ωB97M-V//r2SCAN+rVV10 run on amorphous Al2O3 with 7.2 OH per nm², reaction O-H* + GaCl3 → O-GaCl2* + HCl at a full inhibitor layer of (dimethylamino)trimethylsilane (bound by SiMe3(NMe2) + H* → SiC3H9* + C2H7N; 2.7 per nm²), less one molecule per cell,, 1.11 nm² cell (remark: not checked against measurements; from a constrained structure, not a true saddle; one patch of a glass that a learned potential made; the slab has a lower form; the true top may be higher) finished: ETS − E(separated reactants) = -0.90 eV, activation barrier relative to the adsorbed state = 1.32 eV, change in transition-state energy due to the inhibitor (inhibited − uninhibited, most favorable site on each) = 0.01 eV
r2SCAN+rVV10//rev-vdW-DF2 run on reaction 3 Rh(Me-amd)(CO)2(g) + 4 SiH3N(CH3)2(g) → Rh3Si4(s) + 3 CH3NCCH2(g) + 4 CH3NCH2(g) + 3 HCN(g) + 6 CO(g) + 25/2 H2(g), Me-amd: N,N'-dimethylacetamidinate (remark: this method missed its lab check, putting depositions too far uphill) finished: ZPE-uncorrected reaction energy (electronic energies only) = 15.78 eV, Gibbs free energy of reaction at 200 °C and 1 bar partial pressure of each gas = -0.53 eV, Gibbs free energy of reaction at 300 °C and 1 bar partial pressure of each gas = -3.36 eV, Gibbs free energy of reaction at 400 °C and 1 bar partial pressure of each gas = -6.22 eV